[DFT (r2SCAN)] PtMnTi₂ in P4/mmm, #123: EFG tensor eigenvalue Vzz for Ti = -0.39 ×10²¹ V/m², quadrupole asymmetry parameter for titanium = 0.87, unsigned quadrupole coupling constant (QCC) of Ti = 2.33 MHz, highest nuclear quadrupole resonance frequency of titanium = 0.459 MHz, EFG tensor eigenvalue Vzz for Mn = -1.12 ×10²¹ V/m², quadrupole asymmetry parameter for manganese = 0.00
[r2SCAN+rVV10] BiLa₃ in Pm3̄m, #221: EFG tensor eigenvalue Vzz for La = 8.52 ×10²¹ V/m², quadrupole asymmetry parameter for lanthanum = 0.00, unsigned quadrupole coupling constant (QCC) of La = 42.4 MHz, highest nuclear quadrupole resonance frequency of lanthanum = 9.09 MHz, EFG tensor eigenvalue Vzz for Bi = 0.00 ×10²¹ V/m²